rev-vdW-DF2 run on β-Si3N4(0001) surface terminated with 6.0 NH2 and 6.0 NH per nm², band of the twist of NH2 bonded to Hf and Si (mixed with the rock of NH2 bonded to Hf and Si; the lower in wavenumber of 2 such; one mode per cell) at the reacting site after the step N-HfCl2(NH2)* + NH3 → N-HfCl(NH2)2* + HCl (earlier: HfCl4 binds at N-H and loses Cl as HCl, then NH3 replaces the grafted group's Cl with NH2, releasing HCl), 1.5 nm² supercell (remark: such values missed their lab check in r2SCAN+rVV10; the product may have lower forms) finished: harmonic wavenumber = 923 cm-1
rev-vdW-DF2 run on α-cristobalite SiO2(101) with 4.9 single silanols per nm², band of the Si-O stretch of OH bonded to Si (mixed with the motion of the slab's own bonds; bend of OH bonded to Si; the higher in wavenumber of 2 such; 6 modes per cell) at the reacting site after the step O-H* + MoOCl4 → O-MoOCl3* + HCl, 1.6 nm² cell (remark: such values missed their lab check in r2SCAN+rVV10; the product may have lower forms) finished: harmonic wavenumber (intensity-weighted mean) = 946 cm-1
HSE06 at r2SCAN's lattice run on CuAu-I ordered In0.5Ga0.5As (space group P-4m2), complex formed by interstitial H and an In-site vacancy, In and Ga in alternate (001) planes (the real alloy is mostly random), charge -1, Cs symmetry, local vibrational mode: the highest of 3, mainly a stretch of As-H finished: harmonic wavenumber (64-site cell, one k-point) = 2127 cm-1
r2SCAN+rVV10 run on clean Ru(0001) surface, band of the antisymmetric deformation of CH3 bonded to Al (2 modes per cell) at the reacting site after the step AlMe3 → AlMe2* + Me*, 1.0 nm² supercell (remark: such values missed their lab check in r2SCAN+rVV10; the product may have lower forms) finished: harmonic wavenumber (intensity-weighted mean) = 1431 cm-1, harmonic wavenumber with D in place of H = 1035 cm-1
PBEsol run on hydroxylated m-HfO2(-111) with 2.3 terminal and 2.3 bridging OH groups per nm², band of the symmetric Mo-F stretch of F bonded to Mo (one mode per cell) at the reacting site after the step O-H* + MoF6 → O-MoF5* + HF, 1.3 nm² supercell (remark: such values missed their lab check in r2SCAN+rVV10; other bonds also changed, which the equation doesn't show; the product may have lower forms) finished: harmonic wavenumber = 692 cm-1
r2SCAN+rVV10 run on hydroxylated α-Al2O3(0001), with 15.3 bridging OH per nm², band of the C-C stretch of CH3 bonded to C (mixed with the bend of OH bonded to two Al; twist of CH2 bonded to C and Ru; the higher in wavenumber of 2 such; one mode per cell) at the reacting site after the step Ru(dmbd)(CO)3 → Ru(dmbd)(CO)2* + CO (dmbd = 2,3-dimethylbutadiene), 1.4 nm² cell (remark: such values missed their lab check in r2SCAN+rVV10; the product may have lower forms) finished: harmonic wavenumber = 925 cm-1
PBEsol run on (2×1) Si(001) with H termination everywhere else, band of the umbrella of SiH3 bonded to Si (one mode per cell) at the reacting site after the step Si2H6(g) → SiH3* + SiH3* (at the two atoms of one dimer (bare Si and bare C)), 2.4 nm² supercell (remark: the product may have lower forms) finished: harmonic wavenumber = 805 cm-1
r2SCAN+rVV10 run on a-InGaZnO4 surface at a coverage of 6.9 OH/nm², band of the Ga-O stretch of OH bonded to Ga (2 modes per cell) at the reacting site after the step O-HfCl3* + H2O → O-HfCl2(OH)* + HCl (earlier: HfCl4 binds at O-H and loses Cl as HCl), 1.2 nm² supercell (remark: such values missed their lab check in r2SCAN+rVV10; one small patch, and a learned potential made the glass; other bonds also changed, which the equation doesn't show; the product may have lower forms) finished: harmonic wavenumber (intensity-weighted mean) = 644 cm-1, harmonic wavenumber with D in place of H = 637 cm-1
r2SCAN+rVV10 run on clean W(110) surface, band of the Mo-O stretch of O bonded to Mo and W (mixed with the W-O stretch of O bonded to Mo and W; one mode per cell) at the reacting site before the step MoO2Cl* → MoO2* + Cl* (earlier: MoO2Cl2 dissociates at its bond to Cl), 1.1 nm² supercell (remark: such values missed their lab check in r2SCAN+rVV10; other bonds also changed, which the equation doesn't show) finished: harmonic wavenumber = 650 cm-1
rev-vdW-DF2 run on clean Ir(111) surface, band of the in-plane vibration of H bonded to three Ir (the highest in wavenumber of 3 such; 2 modes per cell) at the reacting site after the step SiH3* → SiH2* + H* (earlier: SiH4 dissociates at its bond to H), 1.0 nm² supercell (remark: such values missed their lab check in r2SCAN+rVV10; one H had left the Si atom beforehand, which the equation doesn't show; the product may have lower forms) finished: harmonic wavenumber (intensity-weighted mean) = 580 cm-1
PBEsol at r2SCAN's lattice run on hafnon (hafnium silicate), complex formed by a Si-on-Hf antisite and Si-site B, charge -2, Cs symmetry, local vibrational mode: the 3rd highest of 3, in a phonon gap (remark: its lab check passed, but had no case like this) finished: harmonic wavenumber = 767 cm-1
rev-vdW-DF2 run on hydroxylated (001) face of monoclinic-phase ZrO2 with bridge-bonded OH at an areal density of 7.5 nm⁻², band of the bend of OH bonded to two Zr (the higher in wavenumber of 2 such; 3 modes per cell) at the reacting site after the step O-H* + SiMe3(NMe2) → O-SiMe3* + HNMe2, 1.1 nm² supercell (remark: such values missed their lab check in r2SCAN+rVV10; the product may have lower forms) finished: harmonic wavenumber (intensity-weighted mean) = 1077 cm-1
rev-vdW-DF2 run on clean Al(111) surface, band of the C-C stretch of CH3 bonded to C (mixed with the wag of CH2 bonded to C and Ru; rock of CH2 bonded to C and Ru; the higher in wavenumber of 2 such; one mode per cell) at the reacting site after the step Ru(dmbd)(CO)3 → Ru(dmbd)(CO)2* + CO* (dmbd = 2,3-dimethylbutadiene), 1.1 nm² supercell (remark: such values missed their lab check in r2SCAN+rVV10; the product may have lower forms) finished: harmonic wavenumber = 892 cm-1
RPBE at r2SCAN's lattice run on wurtzite GaN (space group P63mc), Al on Ga's site next to interstitial N, charge 0, C1 symmetry, local vibrational mode: the 2nd highest of 6, shared by the defect's Al and N finished: harmonic wavenumber = 779 cm-1
HSE06 at r2SCAN's lattice run on hexagonal lanthanum oxide, complex formed by O-site N and La-site Hf, charge -2, at a 4-fold site of O, C1 but nearly Cs symmetry, local vibrational mode: the 2nd highest of 2, mainly a stretch of Hf-N (remark: its lab check passed, but had no case like this; may lie within the host's longitudinal optical band) finished: harmonic wavenumber = 576 cm-1
r2SCAN run on rutile germanium dioxide (space group P4_2/mnm), complex formed by O-site N and Ge-site Ga, charge +4, C1 symmetry, local vibrational mode: the 2nd highest of 2 found about its light atoms, mainly a stretch of O-N (remark: its lab check passed, but had no case like this) finished: harmonic wavenumber = 1169 cm-1, harmonic wavenumber (¹⁵N in place of ¹⁴N at the defect's N) = 1144 cm-1, harmonic wavenumber (¹⁸O in place of ¹⁶O at an O 1.28 Å from the defect's N) = 1150 cm-1